Calculated properties

At the r2SCAN+rVV10 level, hexagonal NbSi2 (10-10) on cubic BeS (110) (remark: this method failed a lab check: work of separation) shows a work of separation of 1.18 J/m².